Calculated properties

CdAlInTe$_4$ (I-4, tetragonal) by DFT (PBE) => average electron effective mass 0.15 m0
CaSnTi$_2$O$_6$ (Pmm2, orthorhombic) by DFT (PBE) (remark: doubtful) => average electron effective mass 1.08 m0
Mg$_8$SSe$_4$Te$_3$ (P3m1, trigonal) by DFT (PBE) => average electron effective mass 0.21 m0
InGa3Al2P6 (P3m1), on the lattice of InGa3Al2As6 by DFT (PBE) => average electron effective mass 0.06 m0
ditantalum pentoxide (Pmm2, orthorhombic), under biaxial strain of -1% in the (001) plane by DFT (PBE) => average electron effective mass 0.58 m0
GeBiSb$_3$Te$_7$ (P3m1, trigonal), under biaxial strain of -1.5% in the (0001) plane by rev-vdW-DF2 (remark: doubtful: the gap is so narrow that the bands may be inverted) => average electron effective mass 0.10 m0
cubic aluminium antimonide, +1% uniaxial strain parallel to [111] by PBE+D3 (remark: doubtful: the k-points may have missed a band edge, or a crossing of bands) => average electron effective mass 0.35 m0 [experiment: unstrained AlSb (F-43m): electron mass 0.39 m_e (300 K)]
ordered GaSe$_{0.5}$S$_{0.5}$, ultrathin sheet, in-plane ε$_{xx}$ = ε$_{yy}$ = +0.5% by DFT (PBE) => average electron effective mass 0.19 m0